First-principles data

Calculations on Ni segregant at the Ta-terminated Rh(111)/WC-type TaN(0001) coincidence interface (A = 1.00 nm² per solute, coincidence lattice of 16:13 surface meshes, azimuthal rotation 13.9°, TaN strained by 1.5% and 1.5%) with r2SCAN (remark: not checked against measurements; an idealized interface, with no sites tried inside the TaN) yield a minimum segregation energy over all sites, relative to a substitutional site in bulk Rh (negative if bound) of -0.19 eV.

Calculations on Mg at the Σ9 symmetric tilt grain boundary with [1-10] tilt axis and (114) habit plane in fcc Rh (Γ = 1/1.23 atoms/nm²) with RPBE (remark: the same calculation in r2SCAN missed its lab check) yield a minimum segregation energy over all sites, relative to a substitutional site in bulk Rh (negative if bound) of -0.63 eV.

With r2SCAN, we obtain for Zn segregant at the N-terminated Rh(111)/TiN(111) coincidence interface (most compressed Rh site substituted (one solute per 1.00 nm²), 16:13 commensurate cells, misorientation 13.9°, TiN strains -0.4% and -0.4%) (remark: not checked against measurements; an idealized interface, with no sites tried inside the TiN) an impurity segregation energy with respect to the substitutional position in bulk Rh (negative = attractive) of -0.28 eV.